gas-phase addition reaction of OsO4 with HI giving OsO3(OH)I by CCSD(T)//ωB97X-D3(BJ) (remark: not checked against measurements) => molar reaction enthalpy ΔrH at T = 298 K 33.2 kJ/mol
gas-phase silylation reaction Ta(CH3O)5 + Si2H6 → Ta(CH3O)4(SiH3) + SiH3OCH3 by transition-state theory with Eckart tunneling on r2SCAN-D4//ωB97X-D3(BJ) (remark: not checked against measurements) => base-10 logarithm of the limiting high-pressure rate constant k∞ in cm³ molecule⁻¹ s⁻¹ at 100 °C -27.1, base-10 logarithm of the limiting high-pressure rate constant k∞ in cm³ molecule⁻¹ s⁻¹ at 200 °C -24.7, base-10 logarithm of the limiting high-pressure rate constant k∞ in cm³ molecule⁻¹ s⁻¹ at 300 °C -23.1, base-10 logarithm of the limiting high-pressure rate constant k∞ in cm³ molecule⁻¹ s⁻¹ at 400 °C -22.0
monoclinic HfO2, Ca_Hf-F_O pair, charge 0, spin 1/2, on the O site with 3 Hf at a mean 2.08 Å, about C1 symmetry, nucleus: O with 2 Hf at 2.04 to 2.12 Å, 1 O at 2.13 Å and 1 Ca at 2.35 Å, with the most spin by HSE06 (remark: this charge is never the stable one) => ¹⁷O A-tensor eigenvalue of smallest magnitude 49.7 MHz, oxygen-17 hyperfine interaction tensor eigenvalue with the middle absolute value 51.5 MHz, largest-magnitude principal value of the ¹⁷O hyperfine tensor -242 MHz, core-polarisation term of the isotropic ¹⁷O HFCC 83.6 MHz
HfZrO4 in Pc, Mg on Hf's site next to Y on Zr's site, an ordered alloy, in its lowest form at each charge by r²SCAN (remark: not checked against measurements) => algebraically smallest eigenvalue of Pij, the elastic dipole tensor, in the -1 charge state with EF at the valence-band edge (positive if the crystal expands) 1.8 eV, middle eigenvalue of the elastic dipole tensor, charge state -1, EF at the valence band maximum (positive for lattice expansion) 9.5 eV, maximum principal elastic dipole, charge -1, EF − E_VBM = 0 (positive for expansion) 18.7 eV
β-Si3N4(0001) with 6.0 × 10¹⁴ F/cm² and 6.0 × 10¹⁴ NH/cm², etch step (*N)2SiF2 + CF4(g) → (*N)SiF3 + *N(CF3) (CF4 breaking the Si-N back bond; once the site has reacted with 1 HF; the site also has a dative bond to *NH2), 1.50 nm² surface cell by r2SCAN+rVV10 => Si-F distance at the transition state (a bond that the reaction forms) 1.76 Å, N-C distance at the transition state (a bond that the reaction forms) 2.52 Å, scissile F–C bond length in the transition structure 2.11 Å, scissile Si–N bond length in the transition structure 1.97 Å, lower bound for the imaginary wavenumber at the transition state 226 cm⁻¹
CoAl in Pm-3m, in tension along [110], other stresses relaxed by r²SCAN (remark: run without spin, though a magnetic state lies lower at the highest stress; past the first instability in r2SCAN) => dilatation at 12.5% applied strain in tension 8.8 %, dilatation at 15% applied strain in tension 10.7 %, dilatation at 17.5% applied strain in tension 12.7 %, dilatation at 20% applied strain in tension 14.6 %, dilatation at 22.5% applied strain in tension 16.8 %, dilatation at 25% applied strain in tension 18.7 %
tetragonal HfSiO4 in I4_1/amd, #141, La_Hf-Si_Hf pair, q = -1 by r²SCAN => Bader charge of one Si atom 4.0 Å from the defect center 3.19 e, Bader charge of one O atom 4.1 Å from the defect center -1.49 e, Bader charge of one Hf atom 5.1 Å from the defect center 2.71 e
cubic HfC in Fm-3m, #225, W_i by r²SCAN => W Bader charge 1.11 e, W site moment, m(W) 0 Bohr magnetons, relaxation volume 29.4 Å³, minimum W-C distance 1.97 Å, minimum W-Hf distance 2.49 Å
yttrium aluminum garnet (Al5Y3O12), K_Al, lattice site of multiplicity 16 and Wyckoff letter a, bonded to 6 O, bond lengths averaging 1.92 Å by DD-RSH-CAM (remark: a lower state may be missing) => ZPL position for electron capture by a center of charge -1 5.26 eV, Franck–Condon shift for electron capture at charge -1 1.43 eV, mean energy of the phonons coupled to electron capture by a center of charge -1 67 meV, S (Huang–Rhys, lower bound) for e⁻ capture at q = -1 21.2, classical energy barrier to non-radiative electron capture by the defect in charge state -1 2.58 eV, Eem (radiative e⁻ capture, initial charge -1) 3.84 eV
the gas-phase ligand exchange NbH3Cp2 + AlCl3 → NbH3CpCl + AlCpCl2 by transition-state theory with Eckart tunneling on ωB97M-V//ωB97X-D3(BJ) (remark: not checked against measurements; the pair may be trapped as a complex) => common logarithm of the limiting high-pressure reaction probability per collision at 100 °C -16.6, common logarithm of the limiting high-pressure reaction probability per collision at 200 °C -14.0, common logarithm of the limiting high-pressure reaction probability per collision at 300 °C -12.5, common logarithm of the limiting high-pressure reaction probability per collision at 400 °C -11.5
reaction Sc(MeCp)3* + H* → Sc(MeCp)2* + MeCpH* on Sc/Si-terminated ScSi(010) (axes c < a < b), MeCpH: 1-methylcyclopentadiene by RPBE//rev-vdW-DF2 (remark: an adsorbed state has a lower form, perhaps behind a barrier; the saddle is only one stage's, and another may be higher; DFT didn't follow the whole path) => activation energy relative to the separately adsorbed reactants 1.15 eV
beryllium-doped silicon (Fd-3m) with a substitutional dopant concentration of 7.7×10²⁰ cm⁻³ (1.56 at.%), non-SOC calculation, ordered array of neutral impurities, host at its undoped r2SCAN lattice constants by TASK on r2SCAN geometries (remark: the same calculation in HSE06 missed its lab check) => m_opt (pristine host, rigid-band model, equal hole density) 0.362 m_0, rigid-band unscreened plasma energy of the pristine host at equal hole density 2.43 eV
interfacial Ge dangling bond (Si₂Ge back-bonds) at SiO2 on unstrained Si0.5Ge0.5(001), 0.5 Å into the Si0.5Ge0.5 from interface 2, total charge +1, reaction: Ge-H + H on an anion → bare Ge + H2 by HISS + transition-state theory with a kT/h prefactor (remark: one path at one site in one model; the same calculation in HSE06 missed its lab check) => common logarithm of the forward rate coefficient in s⁻¹, with zero-point correction, at 125 °C 5.1, common logarithm of the forward rate coefficient in s⁻¹, with zero-point correction, at 400 °C 8.5, log10 of the backward rate constant in s⁻¹, including ZPE correction, at 125 °C 7.9, log10 of the backward rate constant in s⁻¹, including ZPE correction, at 400 °C 10.2
La diffusion in bulk Rh by RPBE (remark: the same calculation in r2SCAN missed its lab check) => migration barrier of the La_Rh–V_Rh complex 1.85 eV
grain boundary diffusion of Cl along the Σ7 (321)[-111] symmetric tilt boundary in fcc Ir by RPBE (remark: the same calculation in r2SCAN missed its lab check) => activation energy for migration of the Cl–vacancy pair on Ir sites along [-111] 2.08 eV, activation energy for migration of the Cl–vacancy pair on Ir sites along [1-45] 2.33 eV
amorphous SiO2 with 4.1 F per nm², etch step (*O)2SiF2 + Cl(g) → (*O)SiClF2 + *O• (Cl• breaking the Si-O back bond, from the Si side), at a site where one Si atom starts bonded to F at 1.56, F at 1.58, O at 1.60, O at 1.61 Å, 1.45 nm² cell by r2SCAN+rVV10 (remark: one patch of a glass that a learned potential made; one site of one small amorphous model; the surface is metastable, as it has a lower form) => Bader charge on the reacting O atom in the transition state -1.02 e, Bader charge on the reacting Si atom in the transition state 3.32 e, Bader charge on the reacting Cl atom in the transition state -0.72 e
ZnSe, Al_Zn-In_Zn pair, charge 0, atom: Se with 2 Zn at 2.42 Å, 1 Al at 2.45 Å and 1 In at 2.83 Å, 2.4 Å from the defect by r2SCAN ΔSCF (remark: such values missed their lab check, which had only other elements) => binding-energy shift of the Se 3d photoemission peak from its position in the defect-free material -0.52 eV, Se 3d BE shift due to initial-state effects, relative to the perfect lattice -0.39 eV, final-state contribution to the Se 3d core-level shift relative to the perfect crystal -0.13 eV
bare Ru(0001), band of the C-C stretch of CH3 bonded to C (mixed with the skeletal bend at C bonded to two C and O; the 3rd highest in wavenumber of 3 such; 2 modes per cell) at the reacting site after the step Cu(acac)2 → Cu(acac)* + acac*, 1.0 nm² cell by r2SCAN+rVV10 (remark: such values missed their lab check in r2SCAN+rVV10; the product may have lower forms) => intensity-weighted mean harmonic frequency 643 cm⁻¹, harmonic frequency with H replaced by D 585 cm⁻¹
adsorbate-free β-Mo2N(001), etch step XeF2(g) → F (on 1 Mo) + XeF (near the surface, with no covalent bond to it) (XeF2 breaking its Xe-F bond), 1.44 nm² surface cell by RPBE//r2SCAN+rVV10 (remark: not checked against measurements; its electronic state is in doubt; r2SCAN+rVV10's magnetism here may be an artefact; the surface is metastable, as it has a lower form) => ΔE_rxn (separated reactants → product) -3.08 eV
(111)-oriented germanium passivated with one hydrogen atom on each topmost atom, ordered monolayer of the alkene C12H7F17 (Ge-H* + R-CH=CH2 → Ge-CH2CH2R*, R = 1H,1H,2H,2H-perfluorodecyl) by r2SCAN+rVV10 on rev-vdW-DF2 geometries (remark: not checked against measurements; a small difference, which magnifies errors) => ΔE_rxn per additional molecule for a coverage change from 2.41 to 2.89 nm⁻² (exothermic if negative) -3.1 eV, ΔE_rxn per additional molecule for a coverage change from 2.89 to 3.61 nm⁻² (exothermic if negative) -2.2 eV
bare Mo(110) surface, band of the torsion of CH3 bonded to C (3 modes per cell) at the reacting site after the step SiH3(NiPr2) → SiH3* + NiPr2*, cell area 1.1 nm² by r2SCAN+rVV10 (remark: such values missed their lab check in r2SCAN+rVV10; the product may have lower forms) => intensity-weighted mean harmonic frequency 323 cm⁻¹, harmonic frequency with H replaced by D 258 cm⁻¹
cubic TiC in Fm-3m, #225, V_Ti–He complex by r2SCAN+rVV10 on rescaled r2SCAN geometries (remark: not checked against measurements; the lone vacancy reconstructs, with host C displaced off the lattice sites) => common logarithm of the vacancy content per matrix atom that puts half of the He in He–vacancy complexes at 100 °C -45.3, common logarithm of the vacancy content per matrix atom that puts half of the He in He–vacancy complexes at 400 °C -24.9, common logarithm of the vacancy content per matrix atom that puts half of the He in He–vacancy complexes at 800 °C -15.5
the reactant complex of the gas-phase oxidative addition CoH(PF3)3 + SiH2Cl2 → CoH2(SiHCl2)(PF3)3, singlet by r2SCAN-D4//ωB97X-D3(BJ) (remark: not checked against measurements) => relative enthalpy at 298 K (vs. separated reactants) -65.4 kJ/mol
V_O near the GeO2/Ge(001) interface, 1.9 Å into the amorphous GeO2 from interface 1, total charge 0, reaction: Ge-Ge + HF → Ge-F + H-Ge by r2SCAN+rVV10 + transition-state theory with a kT/h prefactor (remark: one path at one site in one model; an end point may not be fully relaxed; not checked against measurements) => common logarithm of the forward rate coefficient in s⁻¹, with zero-point correction, at 125 °C -7.5, common logarithm of the forward rate coefficient in s⁻¹, with zero-point correction, at 400 °C 1.0